Neutral interstitial H (H_i) in ZnCd5Mg2S8 (Cm) (32-atom supercell, referenced to the pure elements) was studied in DFT-HSE06 (remark: doubtful: it includes the strain energy of another functional's geometry), where its ΔEf equals 2.47 eV.
The (11-20) surface of NaTl2CrCl6 (P-3m1) (6.9 Å film) was studied in HISS, where its electron affinity χ equals 3.63 eV.
Within DFT-r2SCAN, CaSr2As2O8 (R-3m) is found to have a hole eff. mass (directional harmonic avg.) of 2.468 m_e, a G_VRH of 43.87 GPa, a VRH Young's modulus of 114.4 GPa, a second-order elastic constant C11 of 149.4 GPa, a second-order elastic constant C12 of 56.03 GPa and a second-order elastic constant C13 of 63.20 GPa.
Within DFT-PBEsol, a neutral Ba vacancy (site 1 of 3) in LiBa5Nb4O15 (R-3m) (25-atom cell) is found to have a DOS within ~0.4 eV of EF of 0.453 states/eV per atom.
Within r2SCAN+SOC, the (010) Al4RhIr surface (C2/m) (thickness t = 3.6 Å) is found to have an electron work function of 3.93 eV.
Within r2SCAN+SOC, a substitutional Zn impurity at the Cd site (Zn_Cd) in CdY2Ge2 (P4/mbm) (site fraction 1/6) is found to have a substitutional energy of 0.19 eV.
ZnRuSrP (P4/nmm) was studied in DFT-r2SCAN, where its a-axis length equals 3.969 angstrom and its unit-cell parameter c equals 11.21 angstrom.
A neutral Sb vacancy defect (Vac_Sb) (site 2 of 4) in Ge2Sb4STe7 (Cm) (42-atom supercell, referenced to the pure elements) was studied in rVV10, where its ΔEf equals 1.18 eV.
Within DFT-PBEsol, the (110) facet of rubidium hexafluorosilicate (Rb2SiF6) (Fm-3m) (thickness t = 8.9 Å) is found to have an ionization energy of 8.11 eV.
Zn8S2TeSe5 (Pm) was studied in DFT-PBEsol, where its formation energy per atom equals -0.64 eV atom⁻¹.
Within MACE-MPA-0 (machine-learned potential), a neutral N vacancy in Li14P2N6O3 (P-3) (25-atom cell, from the pure elements) is found to have a ΔEf of 3.33 eV.
A neutral Al vacancy defect (Vac_Al) (next to 4 Al and 4 Ti) in Al2RuTi (F-43m) (32-atom supercell, referenced to the pure elements) was studied in DFT-HSE06 (remark: doubtful: it includes the strain energy of another functional's geometry), where its ΔEf equals 1.68 eV.